formula  space group  method  remark  energy of mixing from Mg2PbP2 and Mg2SnP2 in the P-4m2 structure [meV/atom]
PbSnMg₄P₄  #121  PBE  doubtful: the cell and its end members may not have kept one structure  2.012